Calculated properties

r2SCAN gives Ni8P2Si [Immm] (remark: the crystal is unstable) an energy released on reaction with solid magnesium of 2.06 eV per Mg atom.
r2SCAN+rVV10 predicts that the orthorhombic ZrSi(010)/rhombohedral CuAlO2(01-12) interface has a minimum interfacial distance of 1.78 Å and an interfacial dipole energy of 0.187 eV.
r2SCAN+rVV10 gives the bcc Na(111)/cementite-type Cr3C(010) interface a work of separation per unit area of 1.55 J m⁻², a minimum interfacial distance of 2.88 Å and a work function of Na minus that of Cr3C of -2.07 eV.
r2SCAN+rVV10 gives the cubic TiN(100)/hexagonal Si3N4(10-10) interface a minimum interfacial distance of 1.76 Å and an interfacial dipole energy of -2.77 eV.
r2SCAN predicts that ZrGe on Si(111) has an interface energy E_int of 0.865 J m⁻².
r2SCAN+rVV10 with HSE06 band edges gives P-3m1 La2O3(0001) on P4/nmm ThOSe(001) a VBM of La2O3 relative to ThOSe of -0.173 eV and a CBM of La2O3 relative to ThOSe of 3.79 eV.
r2SCAN+rVV10 predicts that P4/nmm PaAs2(001) on P63/mmc Ru(10-10) has a work of separation per unit area of 3.60 J m⁻², a minimum interfacial distance of 2.37 Å and a work function of PaAs2 minus that of Ru of -0.215 eV.
r2SCAN+rVV10 gives the cubic FeRh(110)/hexagonal NbN(10-10) interface a work of separation per unit area of 2.78 J m⁻², a minimum interfacial distance of 1.91 Å and a work function of FeRh minus that of NbN of -0.793 eV.